Computed values

Q: What does r2SCAN+rVV10 give for kesterite-type Cu2ZnSiTe4?
A: The volume per atom is 26.2 A^3/atom.